Crystal & Symmetry & Method & Cell volume per atom [A^3/atom] \\
\hline
Cd$_7$Hg$_7$GdLiTe$_8$Se$_8$ & P1, #1 & HSEsol & 31.0 \\
PbBa$_2$B$_6$O$_{12}$ & R$\bar{3}$, #148 & DFT (r2SCAN) & 13.4 \\
La16Au23Al7SiI & P1 & DFT (r2SCAN) & 24.4 \\
Pb3TiO6 & Cmc21 & r²SCAN+rVV10 & 15.2 \\